Mg at the Σ9 (221)[1-10] symmetric tilt boundary in face-centred cubic Ir, Ir-site substitution, solute areal density 1.13 nm⁻² by r²SCAN → shortest Mg–Ir interatomic distance 2.69 Å, Mg solute Bader net charge 1.65 e, Δδn (normal expansion, relative to clean GB) 0.00 Å